## the reaction Ir(C2H4)2(acac)* → Ir(CH3C(O)CC(CH3)O)(C2H4)2* + H* on Ir(211) precovered with 4.4 Al per nm², 1.82 nm² cell, acac: acetylacetonate
harmonic transition-state theory on rev-vdW-DF2 results
remark: this method missed its lab check on clean surfaces' barriers; an adsorbed state may be short-lived; the barrier may be far too high, as the path may not begin at the reactant's lowest pose; may be too fast, as any rise to the separated fragments isn't counted
log10 k_fwd (s⁻¹) at 200 °C: 9.5
log10 k_fwd (s⁻¹) at 300 °C: 10.3
log10 k_fwd (s⁻¹) at 400 °C: 10.9

## the reaction RhH(PF3)4* → Rh(PF3)4* + H* on Rh(111) precovered with 5.7 NH per nm², 1.57 nm² cell
harmonic transition-state theory on RPBE//rev-vdW-DF2 results
remark: an adsorbed state may be short-lived; may be too fast, as any rise to the separated fragments isn't counted; the reactant is unbound in this method, so this means little
log10 k_fwd (s⁻¹) at 200 °C: 11.9
log10 k_fwd (s⁻¹) at 300 °C: 12.1
log10 k_fwd (s⁻¹) at 400 °C: 12.3

## surface reaction NH3(ads) + O(ads) → NH2(ads) + OH(ads) on Ru(10-15) bearing 8.9 preadsorbed O per nm², simulation cell of 1.35 nm² in the surface plane
harmonic transition-state theory on r²SCAN+rVV10//rev-vdW-DF2 results
remark: the same calculation in rev-vdW-DF2 missed its lab check on clean surfaces' barriers; the layer rearranges into a higher form than its reference, and a lower one may exist; the search may have missed a lower arrangement of the layer
log10 of the forward rate coefficient in s⁻¹ per surface site at 200 °C, for unit coverages of the reactants: 0.5
log10 of the forward rate coefficient in s⁻¹ per surface site at 300 °C, for unit coverages of the reactants: 2.7
log10 of the forward rate coefficient in s⁻¹ per surface site at 400 °C, for unit coverages of the reactants: 4.2